Formula; System; Theory; Remark; Result
glassy C:H (57 at.% C and 43 at.% H, density 2.481 g/cm³); -; r2SCAN+rVV10; "a learned potential made the glass; the glass is under strong stress"; "harmonic heat capacity (500 K) 1.55 J/(g K); harmonic heat capacity (600 K) 1.84 J/(g K)"
glassy BN:H (45 at.% B, 40 at.% N and 15 at.% H, density 2.411 g/cm³); -; r2SCAN+rVV10; "a learned potential made the glass; this method failed its lab check; its conductivities tend to be low"; "Allen-Feldman thermal conductivity (100 K) 0.414 W/(m K); Allen-Feldman thermal conductivity (150 K) 0.729 W/(m K); Allen-Feldman thermal conductivity (200 K) 1.03 W/(m K); Allen-Feldman thermal conductivity (250 K) 1.30 W/(m K); Allen-Feldman thermal conductivity (400 K) 1.86 W/(m K); Allen-Feldman thermal conductivity (500 K) 2.09 W/(m K)"
glassy Al15.3Si13.8Ba10.2O60.7; -; r2SCAN+rVV10; a learned potential made the glass; "electronic dielectric constant 2.63; static dielectric constant 9.11"
glassy Al19Hf8.8Zr5.8Ti2.9O63.5; -; r2SCAN+rVV10; "a learned potential made the glass; this method failed its lab check; its conductivities tend to be low"; "Allen-Feldman thermal conductivity (100 K) 0.404 W/(m K); Allen-Feldman thermal conductivity (150 K) 0.606 W/(m K); Allen-Feldman thermal conductivity (200 K) 0.764 W/(m K); Allen-Feldman thermal conductivity (250 K) 0.882 W/(m K); Allen-Feldman thermal conductivity (400 K) 1.08 W/(m K); Allen-Feldman thermal conductivity (500 K) 1.15 W/(m K)"
glassy Si24.7Te8.7O66.7; -; r2SCAN+rVV10; "a learned potential made the glass; this method failed its lab check; its conductivities tend to be low"; Allen-Feldman thermal conductivity (600 K) 0.864 W/(m K)
a-CoY (atomic ratio Co:Y = 79:21); -; r²SCAN; a learned potential made the glass; "harmonic heat capacity (500 K) 0.374 J/(g K); harmonic heat capacity (600 K) 0.376 J/(g K)"
glassy InGaZnO4; La on the In site (La(In)), mean over sites; HSE; "this method missed its lab check; a learned potential made the glass; only 3 of 6 sites gave a value"; "vertical level above valence band (charge +1 to 0) 1.87 eV; vertical level below conduction band (charge +1 to 0) 0.90 eV"
a-CoB (atomic ratio Co:B = 88:12); -; r²SCAN; a learned potential made the glass; "harmonic heat capacity (100 K) 0.230 J/(g K); harmonic heat capacity (150 K) 0.317 J/(g K); harmonic heat capacity (200 K) 0.367 J/(g K); harmonic heat capacity (250 K) 0.396 J/(g K); harmonic heat capacity (300 K) 0.415 J/(g K); harmonic heat capacity (400 K) 0.436 J/(g K)"